| Formula | System | Method | Remark | Mixing energy relative to isostructural ZrSnSe4 and ZrPtSe4 sheets [meV/atom] |
|---|---|---|---|---|
| Zr2SnPtSe8 | free-standing 2D crystal | LDA | doubtful: the cell and its end members may not have kept one structure | 2.703 |